According to mBEEF, ordered In0.75Ga0.25As (#38) (remark: doubtful: it includes the strain energy of another functional's geometry) has an energy relative to the composition-weighted average of InAs and GaAs in their P42/mnm forms of 20.26 meV atom⁻¹.